Formula & Symmetry & System & Functional & Remark & Result \\
\hline
trigonal AlAs$_{2}$Ga$_{5}$N$_{4}$ & P3m1, #156 & - & DFT (r2SCAN) & - & crystallographic density D$_{x}$ 5.540 g/cc; average nearest-neighbor distance 2.030 Å; lattice parameter a 3.417 Å; c lattice constant 17.24 Å; average distance from the As site to its 4 nearest neighbors 2.344 Å \\
rhombohedral Cl$_{6}$In$_{2}$NaY & R3, #146 & - & DFT-PBEsol & - & elastic stiffness constant C$_{33}$ 16.42 GPa; elastic stiffness constant C$_{44}$ 7.76 GPa; Poisson's ratio (Voigt–Reuss–Hill average) 0.348; polycrystalline longitudinal sound velocity 2.784 km s⁻¹; transverse wave speed c$_{T}$ in a polycrystalline solid 1.345 km s⁻¹; θ$_{D}$^el 146.8 K \\
hexagonal Ge$_{2}$Ir & P6/mmm, #191 & - & WC & doubtful & average Fermi velocity 5.250 10⁵ m/s \\
rhombohedral ordered In$_{0.8}$Ga$_{0.2}$N & R3m, #160 & - & TM & - & V/N 14.8 A^3/atom \\
monoclinic Se$_{2}$Te & C2, #5 & +1.6% [010] uniaxial strain & optB86b-vdW & doubtful: it relaxed to a cell whose proportions differ from the given one's by over 8% & V/N 27.6 A^3/atom \\
trigonal BiIn$_{4}$ & P$\bar{3}$m1, #164 & +1.6% [1$\bar{1}$00] uniaxial strain & OFR2 & - & calculated energy gap 0.00 eV \\
trigonal CNbSiZr & P$\bar{3}$m1, #164 & - & DFT-PBEsol & - & bulk resistivity at room temperature 24.3 μΩ cm \\
AgRhF4 & Cmmm & - & vdW-DF3-opt1 & - & enthalpy of formation -1.36 eV/atom \\
rhombohedral As$_{2}$B$_{5}$Bi$_{2}$Sb & R3m, #160 & - & DFT-PBEsol & without LO-TO splitting & highest-frequency Γ mode without LO–TO splitting 666 1/cm \\
hexagonal CsNaSe & P$\bar{6}$m2, #187 & constrained to the CsNaS lattice & hybrid DFT (HSE06) & - & calculated energy gap 2.80 eV \\
Hf3ZrIn2 & P-3m1 & - & PET-OMAD-S (machine-learned potential) & - & V/N 21.2 A^3/atom \\
C3Si5 & I-42m & - & HISS & - & V/N 12.2 A^3/atom \\
tetragonal Ga$_{2}$InN$_{5}$Sc$_{2}$ & I4mm, #107 & - & HSEsol & - & calculated energy gap 1.78 eV \\
orthorhombic Al$_{5}$As$_{2}$PSb$_{2}$ & Imm2, #44 & - & HSE12s & - & calculated energy gap 1.57 eV \\
SnSi7 & P-4m2 & +1.2% biaxial strain in the (001) plane & rSCAN & - & V/N 22.0 A^3/atom \\
hexagonal CaNiSi$_{2}$ & P6$_{3}$/mmc, #194 & - & SOGGA & - & lowest zone-centre optic mode frequency (negative when imaginary) 95.24 1/cm \\